[MACE-MPA-0 (machine-learned potential)] silver aluminum gallium sulfide (Ag2AlGaS4) [I-4, no. 82], neutral Al-on-Ga antisite, supercell size: 32 atoms, reference: pure elements: defect formation energy = -0.98 eV
[PBE] rock-salt PbTe, neutral Te-site vacancy, Te-rich case, periodic cell with 32 atoms (remark: doubtful: it includes the strain energy of another functional's geometry): defect formation energy = 2.04 eV
[PBEsol] Hf2GeSiO8 [I-4], neutral O interstitial, 24-atom cell, from the pure elements (remark: doubtful: it includes the strain energy of another functional's geometry): defect formation energy = 1.85 eV
[LDA] ordered Ga0.25Al0.75N [P-43m, no. 215], neutral Al-site vacancy, supercell size: 32 atoms, reference: pure elements: defect formation energy = 10.04 eV
[RPBE] pyrite-type AuSb2, neutral Sb-site vacancy, Au-rich case, periodic cell with 24 atoms (remark: doubtful: it includes the strain energy of another functional's geometry): defect formation energy = 1.00 eV
[MACE-MPA-0 (machine-learned potential)] Si6Ge3CSn2 [P1, no. 1], neutral C-on-Ge antisite (next to 1 C), supercell size: 36 atoms, reference: pure elements: defect formation energy = 2.05 eV
[r2SCAN] zinc-blende AlP [F-43m, no. 216], neutral P-site vacancy, Al-rich case, periodic cell with 54 atoms (remark: doubtful: it includes the strain energy of another functional's geometry): defect formation energy = 3.25 eV
[GFN1-xTB (tight binding)] Si-II, neutral vacancy, supercell size: 32 atoms, reference: pure elements: defect formation energy = 0.31 eV; vs observed: Si (Fd-3m): vacancy formation energy = 3.6 eV (error 0.2 eV)
[PBEsol] sodium lithium aluminum oxide (Na3LiAl4O8) [C2, no. 5], neutral Na-site vacancy (site 2 of 2), supercell size: 32 atoms, reference: pure elements: defect formation energy = 4.24 eV
[r2SCAN+rVV10] ordered AlAs0.5Sb0.5 [P3m1, no. 156], neutral Sb-site vacancy, supercell size: 36 atoms, reference: pure elements (remark: doubtful: it includes the strain energy of another functional's geometry): defect formation energy = 3.20 eV
[PBEsol] Pb7S2Te5 [C2/m], neutral Li interstitial, 42-atom cell, from the pure elements (remark: doubtful): defect formation energy = -0.21 eV
[PBEsol] Cs2LiIrC6N6 [Fm-3m], neutral N vacancy, 32-atom cell, from the pure elements (remark: doubtful: the cell's symmetry or starting geometry may have kept it from a lower structure): defect formation energy = 5.15 eV
[PBE] Hf6Ta2TeSSe14, neutral Hf-site vacancy (site 3 of 4) in a sheet, supercell size: 24 atoms, reference: pure elements: defect formation energy = 4.85 eV
[PBE] GeSb2Se2Te2, neutral Sb-on-Ge antisite in a sheet, supercell size: 28 atoms, reference: pure elements: defect formation energy = 0.30 eV
[PBE] In4GaP2As3 [Cm, no. 8], neutral H interstitial defect, supercell size: 30 atoms, reference: pure elements (remark: doubtful): defect formation energy = 1.15 eV
[r2SCAN+rVV10] WMoSe3Te [P3m1, no. 156], neutral W-on-Se antisite (site 3 of 3), supercell size: 24 atoms, reference: pure elements: defect formation energy = 6.11 eV
[MACE-MPA-0 (machine-learned potential)] LaCuOSe [P4/nmm], neutral Cu-on-Se antisite, 32-atom cell, from the pure elements: defect formation energy = 2.89 eV
[PBEsol] Mg2NCl [R-3m, no. 166], neutral Mg-site vacancy, supercell size: 28 atoms, reference: pure elements: defect formation energy = 4.82 eV
[PET-OMat-S (machine-learned potential)] α-cristobalite SiO2 [P4_12_12, no. 92], neutral Si-site vacancy, Si-rich case, periodic cell with 24 atoms: defect formation energy = 15.89 eV
[PBE] AuCu2Sn3 [P-1], neutral N interstitial, 24-atom cell, from the pure elements (remark: doubtful: it includes the strain energy of another functional's geometry): defect formation energy = 2.91 eV
[PET-MAD-S 1.6 (machine-learned potential)] ordered Ge0.5Si0.5S2 [I-4, no. 82], neutral Si-on-S antisite, supercell size: 30 atoms, reference: pure elements: defect formation energy = 3.25 eV
[PBEsol] ZnO [P42/mnm], neutral Li interstitial, 32-atom cell, from the pure elements: defect formation energy = -0.62 eV
[r2SCAN] Mo6PtAl intermetallic [Pm-3, no. 200], neutral Al-on-Pt antisite, supercell size: 32 atoms, reference: pure elements (remark: doubtful: it includes the strain energy of another functional's geometry): defect formation energy = -0.12 eV
[vdW-DF-cx] Ga2S2Te [I41md], neutral Ga vacancy, 30-atom cell, from the pure elements (remark: doubtful: it includes the strain energy of another functional's geometry): defect formation energy = 2.94 eV
[PBE] GaAl7N6P2 [P1, no. 1], neutral Al self-interstitial, supercell size: 32 atoms, reference: pure elements: defect formation energy = 2.91 eV
[LDA] tin niobium vanadium sulfide (SnNbVS6) [Cm, no. 8], neutral S-site vacancy (next to 2 Sn and 1 V), supercell size: 27 atoms, reference: pure elements (remark: doubtful: it includes the strain energy of another functional's geometry): defect formation energy = 1.02 eV
[PBE] indium gallium aluminum nitride (In2GaAl5N8) [P3m1, no. 156], neutral N-site vacancy (site 7 of 8), supercell size: 48 atoms, reference: pure elements: defect formation energy = 5.25 eV
[r2SCAN+SOC] tantalum niobium hafnium carbide (TaNb2HfC3) [R3m, no. 160], neutral C-site vacancy (next to 3 Hf and 3 Ta), supercell size: 28 atoms, reference: pure elements (remark: doubtful: it includes the strain energy of another functional's geometry): defect formation energy = 2.00 eV
[PBE] PbRe2O6 [R-3m], neutral O vacancy (site 2 of 3), 27-atom cell, from the pure elements: defect formation energy = 4.71 eV
[SevenNet-l3i5 (machine-learned potential)] 2H-GaCuO2, neutral O-site vacancy, supercell size: 32 atoms, reference: pure elements: defect formation energy = 4.63 eV
[MACE-MPA-0 (machine-learned potential)] BaAl4 intermetallic [Immm, no. 71], neutral Al-site vacancy (5-fold site), 25-atom supercell at -3% equibiaxial strain parallel to (100), Ba-rich growth conditions: defect formation energy = 0.76 eV
[optB88-vdW] tungsten molybdenum carbide (WMo2C3) [P-6m2, no. 187], neutral H interstitial defect, supercell size: 24 atoms, reference: pure elements (remark: doubtful: it includes the strain energy of another functional's geometry): defect formation energy = 0.68 eV